DFT results

Crystal & System & Theory & Remark & Result \\
\hline
bare Mo(110) surface & surface Mo atom (bonded to 10 Mo, and to N and Si of the adsorbate; 0.1 Å above the adsorbate-free surface's top heavy atom; one of 2 alike) beside intact adsorbed SiH2(NEt2)2, coverage 0.65 per nm² & PBEsol ΔSCF on r²SCAN+rVV10 geometries & its lab check passed, but had no case like this; at best metastable, as a reacted form is lower & Mo 3d5/2 binding energy (referenced to the Fermi level, calibrated to one measured line) 227.83 eV; binding energy offset of the molybdenum 3d5/2 photoemission peak from the substrate's own peak -0.07 eV \\
hydroxylated anatase TiO2(001), with 4.7 terminal OH per nm² & Mo atom (bonded to 2 O and 2 Cl, and to O of the surface) of intact adsorbed MoO2Cl2, coverage 0.78 per nm² & HSE06 ΔSCF on r²SCAN+rVV10 geometries & its lab check passed, but had no case like this; the real surface's full reconstruction is left out; its calibration, in a metal, may not carry over; less sure, as electrons probably drifted into a level that the hole pulls down; functionals disagree widely; less sure for a transition metal in a compound & Mo 3d5/2 core-level binding energy (CLBE, from the surface's pre-adsorption vacuum level, aligned to one measured peak) 239.35 eV \\
amorphous Al2O3 layer between (110)-oriented molybdenum electrodes with an additional 6.2 oxygen atoms per square nanometre & Mo atom (bonded to 1 Si at 2.50 Å and 12 Mo at 2.68 to 3.14 Å; bonded to the added Si; 2.3 Å into the electrode from the electrode's outer plane) at Si on Mo's site (0.3 Å into the electrode from the electrode's outer plane) in a stack & LAK ΔSCF on r²SCAN geometries & atoms' shifts narrowly missed their lab check; one small model of the interface; the stack has a lower, rebuilt form & Mo 3d5/2 BE (vs. EF, calibrated to one measured line) 228.00 eV; Mo 3d core-level shift relative to the mean binding energy inside the defect-free electrode -0.12 eV \\